Simulation summary

1. Si4Ge3C (#215): DFT (PBEsol) density ρ 3.929 g/cm^3, average nearest-neighbor distance ⟨d_NN⟩ 2.148 Å, lattice parameter a 5.249 Å, average distance from C to its 4 nearest neighbors 2.013 Å, average distance from Ge to its 4 nearest neighbors 2.372 Å
2. ZrHfGeSiO8 (Pmmm): PW91 hole effective mass (harmonic mean over directions) 2.502 m₀
3. Pt2Pd3La (#191): PET-OMat-S (machine-learned potential) cell volume per atom 18.9 Å^3/atom
4. AuGa (Pnma), (001) surface, 9.5 Å film: DFT (PBE) (remark: doubtful: it includes the strain energy of another functional's geometry) surface energy 0.84 J m⁻²